Calculated properties

[HSE06+D3] CaAu₂GeS₂Se₂ [C2, no. 5]: shortest distance from Au to its first shell of neighbours = 2.316 Å, longest distance from Au to its first shell of neighbours = 2.433 Å
[DFT-r2SCAN] RbAuF4 [P4/mmm], at 10 GPa (remark: doubtful): shortest distance from Au to its first shell of neighbours = 1.952 Å
[DFT-HSE06] Rb₂CuAuCl₂Br₄ [I4/mmm, no. 139], at 0.5 GPa (remark: doubtful: two programs disagree under PBEsol): shortest distance from Au to its first shell of neighbours = 2.459 Å, longest distance from Au to its first shell of neighbours = 2.459 Å
[DFT-r2SCAN] Y₄AuAsSe₂ [P2/m, no. 10]: shortest distance from Au to its first shell of neighbours = 2.896 Å, longest distance from Au to its first shell of neighbours = 2.896 Å
[DFT-r2SCAN] TiAu₆Sn [C2/m, no. 12]: shortest distance from Au to its first shell of neighbours = 2.841 Å, longest distance from Au to its first shell of neighbours = 3.135 Å
[DFT-r2SCAN] AuAl [P2₁/m, no. 11]: shortest distance from Au to its first shell of neighbours = 2.590 Å, longest distance from Au to its first shell of neighbours = 3.333 Å
[DFT-r2SCAN] Au₃Cu₇ [C2/m, no. 12]: shortest distance from Au to its first shell of neighbours = 2.597 Å, longest distance from Au to its first shell of neighbours = 2.806 Å
[DFT-HSE06] AuCoO₂ [P6₃/mmc, no. 194], -2.25% uniaxial strain along [0001], other dimensions held (remark: doubtful: two programs disagree under PBEsol): shortest distance from Au to its first shell of neighbours = 2.036 Å, longest distance from Au to its first shell of neighbours = 2.036 Å
[DFT-PBEsol] Au₇In₂Ga₂ [C2/m, no. 12]: shortest distance from Au to its first shell of neighbours = 2.559 Å, longest distance from Au to its first shell of neighbours = 2.944 Å
[DFT-PBEsol] Na₂AuCoO₄ [Pm, no. 6]: shortest distance from Au to its first shell of neighbours = 1.982 Å, longest distance from Au to its first shell of neighbours = 1.989 Å